DFT results

A manganese dopant on a boron site in BN [F4̄3m, #216] was studied in DFT-r2SCAN (remark: this charge state isn't settled), where its manganese Bader net charge at a total defect charge of +1 equals 1.50 e and its manganese Bader net charge at a total defect charge of 0 equals 1.30 e.